DFT results

PBEsol (partly with r2SCAN force constants) + T-matrix and Boltzmann transport predicts that K_Al in corundum (Al2O3) (off-centre K configuration, q = -2, n_def = 1 × 10^20 cm^-3, phonon–electron scattering omitted, directional avg.) (remark: the same calculation in r2SCAN missed its lab check on dopants that give free carriers; the defect's scattering is probably a little low) has a kL (T = 200 K) of 45.6 W m⁻¹ K⁻¹, a kL (T = 400 K) of 20.4 W m⁻¹ K⁻¹ and a kL (T = 600 K) of 13.9 W m⁻¹ K⁻¹. r2SCAN + T-matrix and Boltzmann transport gives Ge_In in ZnInGaO4 (space group R3m, rhombohedral) (ordered structure, charge state +1, phonon-carrier scattering neglected, defect concentration 1×10²⁰ cm⁻³, directionally averaged) (remark: this method missed its lab check on dopants that give free carriers; the defect's scattering is probably a little low; the real, disordered material conducts heat much less well) a kL (T = 200 K) of 38.6 W m⁻¹ K⁻¹, a kL (T = 400 K) of 16.3 W m⁻¹ K⁻¹ and a kL (T = 600 K) of 10.4 W m⁻¹ K⁻¹. HSE06 (partly with r2SCAN force constants) + T-matrix and Boltzmann transport predicts that Sb_Be in alpha-BeO (defects of charge +1 at 1×10²⁰ cm⁻³, no scattering by free electrons or holes, mean over crystal directions) (remark: the same calculation in r2SCAN missed its lab check on dopants that give free carriers; the defect's scattering is probably a little low) has a kL (T = 200 K) of 118 W m⁻¹ K⁻¹, a kL (T = 400 K) of 105 W m⁻¹ K⁻¹ and a kL (T = 600 K) of 83.0 W m⁻¹ K⁻¹. PBEsol (partly with r2SCAN force constants) + T-matrix and Boltzmann transport gives Zn_i in diamond (C) (q = +2, defect density 1×10²⁰ cm⁻³, without phonon-carrier scattering) (remark: the same calculation in r2SCAN missed its lab check on dopants that give free carriers; may not be converged in the phonon mesh; from a small supercell, whose images affect the defect strongly) a kL (T = 200 K) of 371 W m⁻¹ K⁻¹, a kL (T = 400 K) of 296 W m⁻¹ K⁻¹ and a kL (T = 600 K) of 288 W m⁻¹ K⁻¹. r2SCAN + T-matrix and Boltzmann transport gives Sc_Mg in MgO (space group Fm-3m, cubic) (q = +1, defect density 1×10²⁰ cm⁻³, without phonon-carrier scattering) (remark: this method missed its lab check on dopants that give free carriers; the defect's scattering is probably a little low) a kL (T = 200 K) of 76.3 W m⁻¹ K⁻¹, a kL (T = 400 K) of 35.6 W m⁻¹ K⁻¹ and a kL (T = 600 K) of 22.7 W m⁻¹ K⁻¹. HSE06 (partly with r2SCAN force constants) + T-matrix and Boltzmann transport gives Ru_Al in B3 AlAs (q = +1, defect density 1×10²⁰ cm⁻³, without phonon-carrier scattering) (remark: the same calculation in r2SCAN missed its lab check on dopants that give free carriers; the defect's scattering is probably a little low) a kL (T = 200 K) of 62.3 W m⁻¹ K⁻¹, a kL (T = 400 K) of 35.8 W m⁻¹ K⁻¹ and a kL (T = 600 K) of 25.4 W m⁻¹ K⁻¹. r2SCAN + T-matrix and Boltzmann transport predicts that B_N in wurtzite AlN (defects of charge -2 at 1×10²⁰ cm⁻³, no scattering by free electrons or holes, mean over crystal directions) (remark: this method missed its lab check on dopants that give free carriers; the defect's scattering is probably a little low; the change in the bonds probably reaches beyond the atoms calculated) has a kL (T = 200 K) of 287 W m⁻¹ K⁻¹, a kL (T = 400 K) of 142 W m⁻¹ K⁻¹ and a kL (T = 600 K) of 96.4 W m⁻¹ K⁻¹. PBEsol (partly with r2SCAN force constants) + T-matrix and Boltzmann transport predicts that As on C's site in 3C-SiC (space group F-43m) (charge +1, no free-carrier scattering, 1e20 defects/cm³) (remark: the same calculation in r2SCAN missed its lab check on dopants that give free carriers; the defect's scattering is probably a little low; may not be converged in the phonon mesh) has a kL (T = 200 K) of 292 W m⁻¹ K⁻¹, a kL (T = 400 K) of 159 W m⁻¹ K⁻¹ and a kL (T = 600 K) of 113 W m⁻¹ K⁻¹. r2SCAN + T-matrix and Boltzmann transport predicts that Sb_B in zinc-blende BAs (electrically neutral, 1x10^20 defects/cc) (remark: this method missed its lab check; rough, as its electronic state depends on the k-points; rough, as an atom is too loosely held to be harmonic) has a kL (T = 200 K) of 97.5 W m⁻¹ K⁻¹, a kL (T = 400 K) of 81.0 W m⁻¹ K⁻¹ and a kL (T = 600 K) of 70.9 W m⁻¹ K⁻¹. HSE06 (partly with r2SCAN force constants) + T-matrix and Boltzmann transport gives Ni_i in zinc-blende GeSi (space group F-43m, cubic) (ordered approximant, 1×10²⁶ neutral defects/m³) (remark: the same calculation in r2SCAN missed its lab check; the real, disordered material conducts heat much less well; rough, as an atom is too loosely held to be harmonic) a kL (T = 200 K) of 82.3 W m⁻¹ K⁻¹, a kL (T = 400 K) of 47.9 W m⁻¹ K⁻¹ and a kL (T = 600 K) of 35.9 W m⁻¹ K⁻¹. HSE06 (partly with r2SCAN force constants) + T-matrix and Boltzmann transport gives interstitial Cu in zinc-blende GaAs (space group F-43m) (charge +1, no free-carrier scattering, 1e20 defects/cm³) (remark: the same calculation in r2SCAN missed its lab check on dopants that give free carriers; the defect's scattering is probably a little low; rough, as it relaxed to another structure than r2SCAN's; that move may be an artifact of one k-point) a kL (T = 200 K) of 32.3 W m⁻¹ K⁻¹, a kL (T = 400 K) of 18.7 W m⁻¹ K⁻¹ and a kL (T = 600 K) of 13.3 W m⁻¹ K⁻¹. r2SCAN + T-matrix and Boltzmann transport gives Ti_Si in β-Si3N4 (space group P6_3/m, hexagonal) (charge state 0, defect concentration 1×10²⁰ cm⁻³, orientational average) (remark: this method missed its lab check; this method makes the pure crystal's conductivity far too high) a kL (T = 200 K) of 158 W m⁻¹ K⁻¹, a kL (T = 400 K) of 82.1 W m⁻¹ K⁻¹ and a kL (T = 600 K) of 56.8 W m⁻¹ K⁻¹. HSE06 (partly with r2SCAN force constants) + T-matrix and Boltzmann transport gives I_P in zinc-blende InP (q = +2, defect density 1×10²⁰ cm⁻³, without phonon-carrier scattering) (remark: the same calculation in r2SCAN missed its lab check on dopants that give free carriers; the defect's scattering is probably a little low) a kL (T = 200 K) of 27.4 W m⁻¹ K⁻¹, a kL (T = 400 K) of 15.9 W m⁻¹ K⁻¹ and a kL (T = 600 K) of 11.5 W m⁻¹ K⁻¹. r2SCAN + T-matrix and Boltzmann transport gives S_Si in diamond cubic Si (space group Fd-3m, cubic) (q = +2, defect density 1×10²⁰ cm⁻³, without phonon-carrier scattering) (remark: this method missed its lab check on dopants that give free carriers) a kL (T = 200 K) of 204 W m⁻¹ K⁻¹, a kL (T = 400 K) of 91.2 W m⁻¹ K⁻¹ and a kL (T = 600 K) of 59.2 W m⁻¹ K⁻¹. PBEsol (partly with r2SCAN force constants) + T-matrix and Boltzmann transport gives C_Ga in monoclinic Ga2O3 (Ga(tet) site, q = +1, relaxed off-site C, N_defect = 1e20 cm^-3, no scattering by free carriers, isotropic average) (remark: the same calculation in r2SCAN missed its lab check on dopants that give free carriers; the defect's scattering is probably a little low) a kL (T = 200 K) of 20.9 W m⁻¹ K⁻¹, a kL (T = 400 K) of 10.5 W m⁻¹ K⁻¹ and a kL (T = 600 K) of 7.12 W m⁻¹ K⁻¹. HSE06 (partly with r2SCAN force constants) + T-matrix and Boltzmann transport gives Na_i in Ge-I (q = +1, defect density 1×10²⁰ cm⁻³, without phonon-carrier scattering) (remark: the same calculation in r2SCAN missed its lab check on dopants that give free carriers) a kL (T = 200 K) of 77.5 W m⁻¹ K⁻¹, a kL (T = 400 K) of 39.2 W m⁻¹ K⁻¹ and a kL (T = 600 K) of 26.4 W m⁻¹ K⁻¹.